gallium vanadate (space group Cmmm, orthorhombic) / PBEsol / effective mass of electrons: 0.72 m0